Computed values

At the LDA level, YRhC2 (space group Amm2) shows a density of states within about 0.2 eV of the Fermi level of 0.206 states/eV per atom.